Task: estimate the PET-OMAD-S (machine-learned potential) result for SnSi6C2Ge5 in R3m (at 6 GPa).
Answer: cell volume per atom 17.6 A^3/atom

Task: estimate the HLE17 result for PbCd2SeTe2 in I4/mmm (on the lattice of PbGe2SeTe2).
Answer: electronic DOS in a window of about ±0.2 eV centered on the Fermi energy 0.183 states/eV per atom

Q: What does HSE06 give for Cs2InBiI6 in R3, rhombohedral (with the lattice vectors of Rb2InBiI6)?
A: The computed band gap Eg is 1.15 eV.

Q: What does revTPSS give for Li3La3Pd2PtSi3 in Imm2, orthorhombic (with the lattice vectors of Li3Sc3Pd2PtSi3) (remark: doubtful)?
A: The orientationally averaged effective hole mass (harmonic average) is 0.482 m₀.